{"formula": "NbWSeSTe2", "sg": "P3m1, no. 156", "xc": "optB88-vdW", "remark": "doubtful: it includes the strain energy of another functional's geometry", "alloy formation enthalpy from the P3m1 parent compounds WNbS2Te2 and WNbSe2Te2 [meV atom⁻¹]": 11.17}
{"formula": "ordered WNbSe0.5S1.5Te2", "sg": "P3m1, no. 156", "xc": "PET-OMat-S (machine-learned potential)", "remark": "doubtful: it includes the strain energy of another functional's geometry", "alloy formation enthalpy from the P3m1 parent compounds WNbS2Te2 and WNbSe2Te2 [meV atom⁻¹]": 5.745}